Simulation summary

| crystal | system | method | remark | result |
|---|---|---|---|---|
| vacant O site near the boundary between non-crystalline Al2O3 and non-crystalline InGa3Zn2O8 | site with 1 Ga, 2 In and 1 Zn neighbors in amorphous InGa3Zn2O8, 6.5 Å away from interface 2 | HSE06 hybrid DFT | one site in one model; one charge is only metastable; the glass itself may hold the carrier; a nearby site is lower; a lower state of another sort isn't counted; not converged with the cell's size; a lower structure may be missing; this method missed its lab check | defect level (+2/+1) above E_V of a-InGa3Zn2O8 3.46 eV; depth of the (+2/+1) defect level below the conduction band edge of amorphous InGa3Zn2O8 -0.60 eV; defect level (+2/+1) above E_V of a-Al2O3 3.05 eV; depth of the (+2/+1) defect level below the conduction band edge of amorphous Al2O3 2.39 eV |
| vacant O site near the boundary between non-crystalline HfO2 and non-crystalline InGa3Zn2O8 | depth in a-InGa3Zn2O8 = 0.7 Å, relative to interface 1 | r2SCAN meta-GGA | one site in one model; one charge is only metastable; the glass itself may hold the carrier; a nearby site is lower; a lower state of another sort isn't counted; a lower structure may be missing; the same calculation in HSE06 missed its lab check | defect level (+2/0) above E_V of a-InGa3Zn2O8 2.12 eV |